Computed values

Task: estimate the RPBE on r2SCAN geometries result for phosphorus in place of an nickel atom in amorphous Ni₆₀Nb₄₀ (averaged over the different sites) (remark: not checked against measurements; a learned potential made the glass; only 2 sites gave a value; sites were chosen for an easy hop of the host's atom).
Answer: vacancy-mediated migration barrier into an adjacent Ni vacancy 0.20 eV

Task: estimate the DFT-r2SCAN result for an O–Ti defect pair (Oᵢ–Ti_Zr) in monoclinic ZrO₂ (charge 0, atom: Zr with 8 O at 2.08 to 2.29 Å, 2.2 Å from the defect).
Answer: ground-state partial charge on zirconium from Bader analysis 2.66 e and shift in the QTAIM atomic charge of Zr from its value in the defect-free crystal 0.00 e

Q: What does DFT-r2SCAN give for an O atom (bonded to 1 In and 3 Zn; 2.98 Å from the defect) at interstitial H (charge -1; as a hydroxyl; nearest metals Zn at 2.4 Å, Zn at 2.4 Å, Zn at 2.7 Å, Zn at 2.8 Å and Zn at 2.9 Å) in amorphous InZnO_x (In/Zn = 1/3) (remark: such values missed their lab check; a learned potential made the glass; it may ionize in a larger cell; metals trap two of the electrons, and in HSE06 such forms are almost never as stable as charge +1; includes a lasting rearrangement of the glass)?
A: The ¹⁷O quadrupole coupling constant (C_Q) is -2.60 MHz and the ηQ is 0.31.

Q: What does DFT-PBEsol give for Pt_2/TiC(100) (clean surface) (putative global minimum, unreacted with the surface) (remark: the same calculation in r2SCAN+rVV10 missed its lab check)?
A: The binding energy per atom relative to isolated adatoms (positive = bound) is 0.33 eV, the single-atom removal energy, referenced to an isolated adatom on the surface is 0.65 eV and the excess energy per atom relative to the bulk metal is 0.95 eV.